We ran r2SCAN on EuHfN2 in Fd-3m and found that its maximum local magnetic moment is 6.45 μ_B, its saturation magnetisation μ_0M_s is 1.44 T, its spin polarization ratio at the Fermi energy (absolute value) is 79 % and its energy by which FM order is favored over the best competing order is 15 meV per magnetic atom. We ran r2SCAN on PbICl (lead chloroiodide) in #62 and found that its ΔHf is -1.07 eV atom⁻¹.